With DFT (r2SCAN), we obtain for tetragonal LaNi12 [I4/mmm, No. 139] a B_0 of 156 GPa.